DFT results

r2SCAN ΔSCF on r2SCAN+rVV10 geometries run on hydroxylated α-Al2O3(0001), with 5.1 terminal OH and 5.1 bridging OH per nm², surface O atom (bonded to Al, and to Si of the adsorbate; 0.1 Å below the adsorbate-free surface's top heavy atom) beside the adsorbed product of the step O-H* + SiH(NMe2)3 → O-SiH(NMe2)2* + HNMe2, coverage 0.73 per nm² (remark: its lab check passed, but had no case like this; the product may have lower forms) finished: binding energy E_b of the oxygen 1s level with respect to the vacuum level of the surface without adsorbates (calibrated to one measured line) = 536.54 eV, O 1s BE shift from the substrate signal = 0.02 eV, initial-state part of BE(O 1s) − BE(substrate O 1s) = -0.33 eV, final-state contribution to the O 1s core-level shift relative to the substrate peak = 0.35 eV
HSE06 ΔSCF on r2SCAN+rVV10 geometries run on SiO₂(101) (α-cristobalite, OSiMe3: 2.4 nm⁻², OH: 2.4 nm⁻²), O atom (in a molecule with no bond to the surface; bonded to C and Si; one of 3 alike) of intact adsorbed Si(nPr)(OMe)3, surface concentration Γ = 0.61 nm⁻² (remark: its lab check passed, but had no case like this; one of several forms of this termination) finished: binding energy E_b of the oxygen 1s level with respect to the vacuum level of the surface without adsorbates (calibrated to one measured line) = 537.34 eV, O 1s BE shift from the substrate signal = 0.11 eV